Simulation summary

| compound | case | functional | remark | Mn–Te nearest-neighbour bond length for charge -1 [Å] | Mn dopant offset from the lattice site at q = -1 [Å] |
|---|---|---|---|---|---|
| tellurobismuthite (Bi2Te3) | Mn dopant on a Bi site (Mn_Bi) | DFT-HSE06 | this charge state isn't settled | 2.91 | 0.12 |